r2SCAN+rVV10 run on organosilicate glass (SiCOH) in porous form (methyl:Si = 2:3, cell formula Si27C18O45H54), reaction Si-O + HBr → Si-Br + H-O of one molecule with one Si-O bond, scission of one 1.64 Å bond chosen for its low-lying transition state, with 3 O and 1 C around the attacked silicon and 2 Si subtending 133° at the leaving oxygen (remark: not checked against measurements; the glass is a bond-switching model) finished: reactant complex energy with respect to the isolated molecule and the empty glass = -0.41 eV
r2SCAN on r2SCAN+rVV10 geometries run on a-SiCN:H with 39 at.% H (modeled as Si36N22C28H54), reaction Si-C + H2 → Si-H + H-C of one molecule with one Si-C bond, at one 1.89 Å Si–C bond selected for a low-energy product, attacked Si coordinated by 1 H, 1 N and 2 C, leaving C by 1 H and 3 Si at 90°, 110° and 146° to that bond (remark: not checked against measurements; the glass is a bond-switching model) finished: reactant complex energy with respect to the isolated molecule and the empty glass = -0.03 eV
r2SCAN+rVV10 run on hydrogenated a-SiC containing 42 atom % H (Si40C44H60 supercell), reaction Si-CH3 + HCl → Si-Cl + CH4 of one molecule with one Si-CH3 bond, single typical site, bond length 1.89 Å, first shell of target Si: 4 C, of leaving C: 3 H and 1 Si, angles to the bond at C: 111°, 111°, 112° (remark: not checked against measurements; the glass is a bond-switching model) finished: reactant complex energy with respect to the isolated molecule and the empty glass = 0.70 eV
r2SCAN+rVV10 run on densified amorphous SiO2, reaction Si-O + H2O → Si-OH + H-O of one molecule with one Si-O bond, at one 1.64 Å bond picked for a low product, with the attacked Si bonded to 4 O, and the leaving O to 2 Si at an angle of 123° to the bond (remark: not checked against measurements; the glass is a bond-switching model) finished: reactant complex energy with respect to the isolated molecule and the empty glass = -0.08 eV
r2SCAN on r2SCAN+rVV10 geometries run on a-SiCN:H with 21 at.% H (modeled as Si46N32C26H28), reaction Si-C + HF → Si-F + H-C of one molecule with one Si-C bond, attack at the Si of one SiN2C2 unit, 1.91 Å bond taken as typical, leaving C attached to 1 H and 3 Si at 97°, 112° and 127° to this bond (remark: not checked against measurements; the glass is a bond-switching model; this glass's gap and easiest reactions may be those of defects) finished: reactant complex energy with respect to the isolated molecule and the empty glass = -0.45 eV
r2SCAN on r2SCAN+rVV10 geometries run on phosphosilicate glass with one P to eight Si (modelled as Si32P4O74), reaction Si-O + NH3 → Si-NH2 + H-O of one molecule with one Si-O bond, at one 1.62 Å bond picked as typical, with the attacked Si bonded to 4 O, and the leaving O to 2 Si at an angle of 131° to the bond (remark: not checked against measurements; the glass is a bond-switching model) finished: reactant complex energy with respect to the isolated molecule and the empty glass = -0.03 eV
r2SCAN+rVV10 run on H-containing amorphous SiOCN (11 at.% H, simulated as Si40O40N18C10H14), reaction Si-N + HF → Si-F + H-N of one molecule with one Si-N bond, one site selected as typical, initial bond length 1.72 Å, attacked Si linked to 2 O and 2 N, leaving-group N to 3 Si at 118° and 118° to the bond being broken (remark: not checked against measurements; the glass is a bond-switching model) finished: reactant complex energy with respect to the isolated molecule and the empty glass = -0.34 eV
rev-vdW-DF2 on r2SCAN+rVV10 geometries run on amorphous organosilicate dielectric (SiCOH) with a CH2 bridge fraction of 0.25 (model composition Si32C16O48H32), reaction Si-C + H2 → Si-H + H-C of one molecule with one Si-C bond, attack at the Si of one SiO2C2 unit, 1.86 Å bond taken as typical, leaving C attached to 2 H and 2 Si at 107°, 110° and 115° to this bond (remark: not checked against measurements; the glass is a bond-switching model) finished: reactant complex energy with respect to the isolated molecule and the empty glass = -0.02 eV
r2SCAN on r2SCAN+rVV10 geometries run on Si-rich a-SiN:H with 13 at.% H (Si52N56H16 model), reaction Si-N + HF → Si-F + H-N of one molecule with one Si-N bond, one site selected as typical, initial bond length 1.71 Å, attacked Si linked to 1 H and 3 N, leaving-group N to 3 Si at 115° and 118° to the bond being broken (remark: not checked against measurements; the glass is a bond-switching model) finished: reactant complex energy with respect to the isolated molecule and the empty glass = 0.09 eV